When Ca3MgZn4 (P4/mmm) is calculated with DFT (r2SCAN), the resistivity times mean free path along worst axis is 14.2 ×10⁻¹⁶ Ω m².
We ran DFT (r2SCAN) on ordered Sr0.5Ca0.5MgSn (P3m1) and found that its reflectance (450 nm) is 55 %, its reflectance (550 nm) is 58 %, its reflectance (633 nm) is 60 % and its reflectance (650 nm) is 59 %.
We ran DFT (r2SCAN) on Ir2CoGa (P4/mmm) and found that its permittivity at 633 nm (ε1) is 8.4 and its permittivity at 633 nm (ε2) is 23.
When C4H4B2N20 (P-1) is calculated with r2SCAN+rVV10, the electron mass (along b) is 3.4 m_e and the electron mass (at 5° from a) is 8.1 m_e.
When YIrAl4 (Pmma) is calculated with DFT (r2SCAN), the colour CIELAB (L*) is 81, the colour CIELAB (a*) is -1, the colour CIELAB (b*) is 3 and the colour CIELAB (C*) is 4.
We ran DFT (r2SCAN) on SrAu4In2Al (R-3m) (remark: metallic, and in good metals electrons carry most of the heat) and found that its bulk over shear modulus is 4.98, its longitudinal sound speed is 2.75 km/s, its transverse sound speed is 1.09 km/s, its mean sound speed is 1.24 km/s, its Debye temperature is 132 K and its minimum lattice thermal conductivity is 0.35 W/(m K).
We ran DFT (r2SCAN) on Na2Gd2Ti3O10 (I4/mmm) and found that its density is 5.40 g/cm³.
When TiNi9Sn2 (P4/mmm) is calculated with DFT (r2SCAN), the bulk modulus is 195 GPa.
We ran DFT (r2SCAN) on lithium yttrium tetraphosphate (C2/c) and found that its hole mass (at 8° from c) is 18 m_e, its hole mass (at 8° from the normal to the bc plane) is 22 m_e and its hole mass (along b) is 30 m_e.
When AcGaWO6 (P312) is calculated with hybrid DFT (HSE06), the calculated least direct gap is 4.26 eV, the calculated band gap with spin-orbit coupling is 3.99 eV and the calculated least direct gap with spin-orbit coupling is 4.11 eV.
When Y3Co8Zn (R3m) is calculated with DFT (r2SCAN), the nearest neighbours (Co–Co) is 2.43 Å, the nearest neighbours (Y–Co) is 2.78 Å and the nearest neighbours (Co–Zn) is 2.79 Å.
When CuSbBO5 (C2/c) is calculated with r2SCAN+U, the largest spin moment within a sphere is 0.69 μB.
When barium triselenide (Cmcm) is calculated with r2SCAN+rVV10 shifted to the HSE06 gap, the refractive index at 589 nm (along a) is 2.79, the refractive index at 589 nm (along b) is 2.42 and the refractive index at 589 nm (along c) is 2.21.
We ran DFT (r2SCAN) on Ca3Pd4 (R-3) and found that its wavelength (dip in reflectance) is 460 nm and its reflectance (dip in reflectance) is 37 %.
We ran DFT (r2SCAN) on Ag3In2SbSe6 (P-3m1) and found that its absorption of a small sphere in water (400 to 700 nm) is 7.3 μm²/μm³ and its absorption of a small sphere in water (700 to 1350 nm) is 1.9 μm²/μm³.
We ran r2SCAN+rVV10 on C15H15FN2OS (Cc) and found that its energy above hull is 192 meV/atom, its cohesive energy is 4.94 eV/atom and its density is 1.52 g/cm³.
When Cs2KWF6 (R-3m) is calculated with r2SCAN+U, the other spins edge below the valence band top is 4.15 eV and the other spins edge above the conduction band bottom is 0.26 eV.
When SrIr2Zn (R-3m) is calculated with DFT (r2SCAN), the colour CIELAB (L*) is 71, the colour CIELAB (a*) is 6, the colour CIELAB (b*) is 1 and the colour CIELAB (C*) is 6.
When MoNiB (Pnma) is calculated with DFT (r2SCAN), the field gradient Vzz (Mo) is -3.33 ×10²¹ V/m², the field gradient's asymmetry (Mo) is 0.45, the quadrupole coupling size (Mo) is 1.77 MHz, the highest NQR line (Mo) is 0.512 MHz, the field gradient Vzz (Ni) is 2.53 ×10²¹ V/m² and the field gradient's asymmetry (Ni) is 0.35.
We ran r2SCAN + SOC on Rb2Li2ThS4 (C2/m) and found that its valence spin splitting is 0.00 meV, its valence spin splitting coefficient α is 0.00 eV Å, its conduction spin splitting is 0.00 meV and its conduction spin splitting coefficient α is 0.00 eV Å.
When MnMoN2 (Pbcm) is calculated with DFT (r2SCAN), the electron mass (along c) is 0.61 m_e, the electron mass (along a) is 0.81 m_e and the electron mass (along b) is 1.5 m_e.
We ran DFT (r2SCAN) on Fr2CaH4 (I4/mmm) and found that its nearest neighbours (Ca–H) is 2.29 Å and its nearest neighbours (Fr–H) is 3.26 Å.
When Ca3Pd7Bi4 (C2/m) is calculated with DFT (r2SCAN), the states at the Fermi level per eV per atom of its element (Ca 3d) is 0.20, the states at the Fermi level per eV per atom of its element (Pd 4d) is 0.27, the states at the Fermi level per eV per atom of its element (Bi 6s) is 0.048 and the states at the Fermi level per eV per atom of its element (Bi 6p) is 0.56.
When TaVMo2B4 (Amm2) is calculated with DFT (r2SCAN), the mean interband ε2 from 800 to 2500 nm is 36.
When Y2CuSn3 (Fmmm) is calculated with DFT (r2SCAN), the unscreened plasma energy of free electrons is 3.08 eV, the least unscreened plasma energy over polarisations is 2.65 eV, the lowest plasmon is 13.69 eV, the plasmonic quality −ε1/ε2 at 633 nm is 0.07, the sunlight absorbed by an opaque piece is 45 % and the daylight through a 10 nm film is 21 %.
When KAg2NpCl8 (P-1) is calculated with r2SCAN+rVV10, the volume is 27.1 Å³ per atom.
When Ni2RhSe6 (C2/m) is calculated with r2SCAN+rVV10, the elastic constant (C46) is 12.3 GPa.
We ran DFT (r2SCAN) on Fe3Zn (Pm-3m) and found that its magnetisation is 1.88 T and its spin polarisation at Fermi level is -75 %.
When MgZr2N3 (Pnma) is calculated with DFT (r2SCAN), the plasma frequency is 4.61 eV, the rms Fermi velocity is 7.39 ×10⁵ m/s, the resistivity times mean free path is 18.0 ×10⁻¹⁶ Ω m², the lowest plasma frequency is 3.80 eV, the highest plasma frequency is 5.80 eV and the resistivity times mean free path along best axis is 12.2 ×10⁻¹⁶ Ω m².
We ran r2SCAN shifted to the HSE06 gap on BaCuCrS3 (Cmcm) and found that its refractive index at long wavelengths is 2.91, its electronic permittivity is 8.47, its refractive index at 589 nm is 2.92, its birefringence at long wavelengths is 0.415, its birefringence at 589 nm is 0.574 and its onset of direct absorption at 1 per μm is 1.20 eV.
We ran DFT (r2SCAN) on MnPtAu2 (I4/mmm) and found that its magnetic moment is 0.00 μB per atom.
We ran DFT (r2SCAN) on YCuGa4 (Cmcm) and found that its width of hyperbolic range is 0.00 eV and its mean interband ε2 from 800 to 2500 nm is 62.